| Compound | Symmetry | Case | Functional | Mean density of states in a window of roughly ±0.4 eV centred on EF [states/eV per atom] |
|---|---|---|---|---|
| Ba2YAg3Bi4 | P-4m2 | neutral vacant barium site, simulation box of 30 atoms | HSE03 | 0.258 |